DFT results

[r2SCAN on HSE06 geometries] 4H-SiC, substitutional molybdenum impurity at the silicon site, 4H polytype, charge 0, spin 1, on the quasi-cubic site of Si, about C3v symmetry, nucleus: Mo with 4 C at 2.02 to 2.07 Å, part of the defect and with the most spin (remark: transition-metal guests' couplings missed their lab check; the orbital term is left out, and may be large): a_iso for molybdenum-95 = 49.6 MHz, anisotropic ⁹⁵Mo hyperfine constant b (A∥ = a + 2b) = -3.35 MHz
[r2SCAN on HSE06 geometries] β-Ga2O3, substitutional molybdenum impurity at the gallium site, charge +1, spin 1, on the Ga site with 6 O at a mean 2.00 Å, about C1 symmetry, nucleus: Mo with 6 O at 1.94 to 2.11 Å, part of the defect and with the most spin (remark: transition-metal guests' couplings missed their lab check; the orbital term is left out, and may be large): a_iso for molybdenum-95 = 78.7 MHz, anisotropic ⁹⁵Mo hyperfine constant b (A∥ = a + 2b) = -15.1 MHz
[hybrid DFT (HSE06)] rutile GeO2 (P42/mnm), Mo on Ge's site, charge +1, spin 1/2, about D2h symmetry, nucleus: Mo with 6 O at 1.92 to 1.94 Å, part of the defect and with the most spin (remark: transition-metal guests' couplings missed their lab check; the orbital term is left out, and may be large): a_iso for molybdenum-95 = 59.1 MHz, anisotropic ⁹⁵Mo hyperfine constant b (A∥ = a + 2b) = 34.2 MHz